DFT results

Q: What does LAK on r2SCAN geometries give for an O atom (of a hydroxyl; neighbours Ga at 1.86 Å (which has 4 O), Ga at 1.91 Å (5 O); H at 0.991 Å; 0.99 Å from the defect) at interstitial H (charge -1; as a hydroxyl; nearest metals Ga at 2.5 Å, Ga at 2.5 Å, Ga at 2.7 Å, Ga at 3.2 Å and Ga at 3.2 Å) in amorphous-phase Ga2O3 (remark: such values missed their lab check; a learned potential made the glass; metals trap two of the electrons)?
A: The ¹⁷O quadrupolar coupling constant C_Q is 6.89 MHz and the ηQ is 0.85.

Q: What does HSE06 on r2SCAN geometries give for an O atom (bonded to 4 Zn; 3.72 Å from the defect) at interstitial H (charge +1; as a hydroxyl; nearest metals Zn at 2.3 Å, Zn at 2.4 Å, Zn at 2.5 Å, Zn at 2.8 Å and In at 3.3 Å) in indium zinc oxide (amorphous, 1 In per 3 Zn) (remark: such values missed their lab check; a learned potential made the glass; includes a lasting rearrangement of the glass)?
A: The ¹⁷O quadrupolar coupling constant C_Q is -1.50 MHz.